Simulation summary

Within DFT (PBEsol), Ba₂SrNP (space group P4/mmm) is found to have a volume of 28.4 Å3/atom.
Within DFT (PBEsol), Ga4SbAsBi2 (space group I-4) is found to have a volume of 28.4 Å3/atom.
Ga₃NP₂ (space group I4̄m2) was studied in LDA (VWN), where its calculated energy gap equals 0.19 eV.
ordered Ba₃In₀.₅Ga₀.₅O₅ (space group I4̄2m) was studied in SCAN+rVV10, where its near-Fermi-level density of states (DOS, window half-width ≈ 0.4 eV) equals 1.062 states/eV per atom.
Within SevenNet-0 (machine-learned potential), KTiF5 (space group Immm) (remark: without LO-TO splitting) is found to have a highest Γ-point phonon frequency of 618 1/cm.
Within BEEF-vdW, BeMgZn₂S₄ (space group P4̄2m) is found to have a CBM effective mass of 0.24 m₀.
Ag₃Ga (space group P6̄m2) was studied in DFT (r2SCAN), where its elastic stiffness coefficient c13 equals 74.63 GPa, its elastic stiffness coefficient c33 equals 155.5 GPa, its elastic stiffness coefficient c44 equals 29.76 GPa, its Hill-averaged Poisson ratio equals 0.364, its longitudinal sound velocity v_l (polycrystalline) equals 3.780 km/s and its aggregate shear-wave velocity V_S equals 1.746 km/s.
Within DFT (LDA), Zn3Te2Se (space group Immm) is found to have a volume of 20.4 Å3/atom.
Within rev-vdW-DF2, Pb5C4Ge (space group I-4m2) (+1% biaxial strain in the (001) plane) is found to have a near-Fermi-level density of states (DOS, window half-width ≈ 0.2 eV) of 0.165 states/eV per atom.
ordered In₂Se₂.₅S₀.₅ (space group Cm) (-1.2% axial strain in the [010] direction) was studied in HSE06+D3(BJ), where its calculated direct band gap equals 1.340 eV, its strain-induced change in total energy equals 1.061 meV per atom and its uniaxial stress (tension positive) equals -1.174 GPa.
MgZr₂O₅ (space group Cmcm) was studied in DFT (PBEsol), where its CBM effective mass equals 1.48 m₀.
Within TM, RbBrF6 (space group R-3m) is found to have a volume of 15.6 Å3/atom.
IrCu₃Al₂ (space group Cmmm) was studied in optB88-vdW, where its near-Fermi-level density of states (DOS, window half-width ≈ 0.2 eV) equals 0.444 states/eV per atom.
Within DFT (PBEsol), CuAuSn (space group I4/mmm) (+4.5% axial strain in the [110] direction) is found to have a near-Fermi-level density of states (DOS, window half-width ≈ 0.2 eV) of 0.310 states/eV per atom and a uniaxial stress (tension positive) of 2.776 GPa.
Within HISS+SOC, RbB₃S₅ (space group P1) (using the KB₃S₅ cell parameters) is found to have a calculated energy gap of 4.03 eV.
Within hybrid DFT (HSE06), PdAg (space group Pm-3m) (remark: doubtful) is found to have a near-Fermi-level density of states (DOS, window half-width ≈ 0.2 eV) of 0.169 states/eV per atom.